PBE+D3(BJ) run on NbS2, sheet, two layers, parallel, S over Nb finished: density of states N(E) averaged over approximately EF ± 0.2 eV = 0.848 states/eV per atom, binding energy per unit area between the two layers = 0.524 J/m^2